Calculations on N_O in WO₃ (tungstic oxide) [P2₁/c] (Wyck. 4e, frac. coords [0.04, 0.54, 0.28]) with r²SCAN with HSE06 band edges yield a (3+/2+) triple donor level above the valence band of 1.75 eV and a (3+/2+) triple donor level below the conduction band of 1.34 eV. Calculations on InMgCa₃ (110) [Cmcm] (terminated by Ca over In, Ca and Mg) with r2SCAN yield an outward relaxation of surface Ca atoms relative to the slab center of 0.07 angstrom. With r²SCAN+rVV10, we obtain for Fe₂Y₅Te₂ (010) [Cmcm] (terminated by 2 Y over Fe) a surface energy σ of 0.9 J/m2. With r²SCAN with HSE06 band edges, we obtain for Zr_Sc in ScCuBaS₃ [Cmcm] (remark: further charges may be stable) a number of unpaired electrons per defect of charge +1 of 0.00 and a number of unpaired electrons per defect of charge 0 of 1.